DFT results

We ran r²SCAN+rVV10 on Cs$_2$HfLi$_2$Se$_4$ (space group C222, No. 21) and found that its hole eff. mass (b direction) is 0.96 m_e, its effective hole mass along the crystallographic c axis is 1.0 m_e and its a-axis hole mass m$_h$,a is 1.5 m_e.
We ran r²SCAN+rVV10 on BiDySe$_4$Tl$_2$ (space group P2/m, No. 10) and found that its m$_h$* (6° from c*) is 0.24 m_e, its hole band mass in a direction inclined at 6° to [100] is 0.50 m_e and its hole eff. mass (b direction) is 0.51 m_e.
We ran r²SCAN+rVV10 on NaLi2Tl3Br6 (space group C2/m) and found that its m$_h$* at 20° from [10$\bar{1}$] is 0.33 m_e, its hole eff. mass (b direction) is 1.3 m_e and its m$_h$* at 22° from [101] is 1.8 m_e.
We ran r²SCAN on Cr$_2$K$_2$S$_6$Sn (space group C2/m, No. 12) and found that its hole eff. mass (b direction) is 1.6 m_e and its a-axis hole mass m$_h$,a is 2.2 m_e.